ordered In0.5Ga0.5S (R3m)
functional: PBEsol+D3(BJ)
electron band mass: 0.15 m_0

manganese silver zinc nitride Mn6AgZnN2 (P4/mmm)
functional: PBEsol
DOS near EF (about ±0.2 eV): 0.805 states/eV per atom
degree of spin polarisation around EF: -21.45 %
highest spin magnetic moment among all atomic sites: 2.734 μ_B

LaFe3B4O12 (R32), +1.5% (0001) biaxial strain
functional: rSCAN
remark: not the ground state
net spin moment: 0.75 μ_B/atom

sodium potassium oxide NaKO (F-43m)
functional: PBE
atomic volume: 18.9 Å3/atom